PtS2 (P63mc)
functional: r2SCAN+rVV10
shear modulus (Hill average): 30.59 GPa
Young's modulus (Hill average): 76.55 GPa
elastic constant C11: 188.5 GPa
elastic constant C12: 65.00 GPa
elastic constant C13: 22.16 GPa

hexagonal Mg2PdAl (P6_3/mmc, No. 194)
functional: EAM (force field)
shear modulus (Hill average): 17.94 GPa
Young's modulus (Hill average): 49.05 GPa
elastic constant C11: 100.9 GPa
elastic constant C12: 72.61 GPa
elastic constant C13: 39.42 GPa
elastic constant C33: 71.98 GPa

monoclinic Cd5SnS5Se (Cm, No. 8)
functional: PET-OMat-S+D3(BJ) (machine-learned potential)
shear modulus (Hill average): 12.45 GPa
Young's modulus (Hill average): 33.96 GPa
Poisson's ratio (Hill average): 0.364
longitudinal speed of sound in a polycrystal: 3.440 km/s
transverse speed of sound in a polycrystal: 1.591 km/s
elastic Debye temperature: 180.4 K

VCrMoMn (P42/mmc)
functional: SevenNet-l3i5 (machine-learned potential)
shear modulus (Hill average): 72.05 GPa
Young's modulus (Hill average): 195.5 GPa
elastic constant C11: 337.8 GPa
elastic constant C12: 153.4 GPa
elastic constant C13: 194.5 GPa
elastic constant C33: 291.5 GPa

tetragonal Ir8Cu (I4/mmm, No. 139)
functional: PET-OMat-S (machine-learned potential)
shear modulus (Hill average): 158.4 GPa
Young's modulus (Hill average): 404.1 GPa
elastic constant C11: 511.9 GPa
elastic constant C12: 181.2 GPa
elastic constant C13: 207.0 GPa
elastic constant C33: 488.2 GPa

rhombohedral BaOsF6 (R-3, No. 148)
functional: SevenNet-l3i5 (machine-learned potential)
shear modulus (Hill average): 17.10 GPa
Young's modulus (Hill average): 43.58 GPa
elastic constant C11: 52.56 GPa
elastic constant C12: 18.07 GPa
elastic constant C13: 17.44 GPa
elastic constant C33: 83.80 GPa

HgMg3S3Te (R3m), on the lattice of HgCd3S3Te
functional: PET-OMat-S (machine-learned potential)
shear modulus (Hill average): 16.69 GPa
Young's modulus (Hill average): 42.43 GPa
elastic constant C11: 54.69 GPa
elastic constant C12: 18.54 GPa
elastic constant C13: 17.20 GPa
elastic constant C33: 63.34 GPa

trigonal YSc4GaN6 (P3m1, No. 156), in the unit cell of YSc4InN6
functional: MACE-MPA-0 (machine-learned potential)
shear modulus (Hill average): 93.71 GPa
Young's modulus (Hill average): 232.8 GPa
elastic constant C11: 316.8 GPa
elastic constant C12: 86.88 GPa
elastic constant C13: 52.61 GPa
elastic constant C33: 334.6 GPa

CsCl-type MnV
functional: PET-OMat-S (machine-learned potential)
shear modulus (Hill average): 115.3 GPa
Young's modulus (Hill average): 294.7 GPa
elastic constant C11: 441.1 GPa
elastic constant C12: 111.8 GPa
elastic constant C44: 90.50 GPa
Poisson's ratio (Hill average): 0.278

hexagonal Ti4GaC2O (P-6m2, No. 187)
functional: MACE-MPA-0 (machine-learned potential)
shear modulus (Hill average): 87.33 GPa
Young's modulus (Hill average): 219.8 GPa
elastic constant C11: 293.0 GPa
elastic constant C12: 85.69 GPa
elastic constant C13: 80.82 GPa
elastic constant C33: 286.2 GPa

fluorite neptunium dioxide
functional: DFT (PBEsol)
shear modulus (Hill average): 92.55 GPa
Young's modulus (Hill average): 243.7 GPa
elastic constant C11: 400.2 GPa
elastic constant C12: 131.6 GPa
elastic constant C44: 71.84 GPa
largest spin moment on one atom: 3.085 μB

hexagonal V3MnGa2C2 (P-6m2, No. 187)
functional: PET-OMat-S (machine-learned potential)
shear modulus (Hill average): 109.7 GPa
Young's modulus (Hill average): 267.4 GPa
highest zone-centre vibration of the computed cell: 680.4 cm⁻¹
energy relative to the P3m1 order: 0.525 meV/atom
Poisson's ratio (Hill average): 0.219
longitudinal speed of sound in a polycrystal: 6.829 km/s

CuInSbS4 (Imma)
functional: SevenNet-0 (machine-learned potential)
shear modulus (Hill average): 18.04 GPa
Young's modulus (Hill average): 49.39 GPa
Poisson's ratio (Hill average): 0.369
longitudinal speed of sound in a polycrystal: 4.339 km/s
transverse speed of sound in a polycrystal: 1.975 km/s
elastic Debye temperature: 236.7 K

monoclinic SnSi4C5 (Cm, No. 8)
functional: PET-OMat-S (machine-learned potential)
shear modulus (Hill average): 152.9 GPa
Young's modulus (Hill average): 359.3 GPa
Poisson's ratio (Hill average): 0.175
Vickers hardness (empirical estimate): 23.08 GPa
longitudinal speed of sound in a polycrystal: 9.608 km/s
transverse speed of sound in a polycrystal: 6.029 km/s

triclinic In4Bi2Se9 (P-1, No. 2)
functional: MACE-MPA-0+D3(BJ) (machine-learned potential)
shear modulus (Hill average): 16.76 GPa
Young's modulus (Hill average): 43.20 GPa
Poisson's ratio (Hill average): 0.289

monoclinic ScSeF (C2/m, No. 12), in the unit cell of InSeF
functional: rev-vdW-DF2
shear modulus (Hill average): 10.32 GPa
Young's modulus (Hill average): 25.84 GPa
Poisson's ratio (Hill average): 0.252